With DFT (r2SCAN), we obtain for monoclinic purple tungsten oxide (+1.5% (001) biaxial strain, out-of-plane dimension fixed) (remark: doubtful) an energy relative to the unstrained cell of 10.45 meV/atom.
With hybrid DFT (HSE06), we obtain for KGaTe2 (I-42d, #122) a formation energy of -0.79 eV/atom.
Calculations on Rh10SnGe5 (Pm, #6) with DFT (r2SCAN) yield a density of 10.88 g/cm³, a mean distance to the nearest neighbour of 2.459 Å, a lattice constant a of 5.537 Å, a lattice constant b of 3.994 Å, a lattice constant c of 10.44 Å and a β of the conventional cell of 92.92 °.
Calculations on CoPt3 (P4/mmm, #123) with DFT (PBEsol) yield a lattice constant a of 2.713 Å, a lattice constant c of 7.600 Å, a density of 19.12 g/cm³ and a mean distance to the nearest neighbour of 2.627 Å.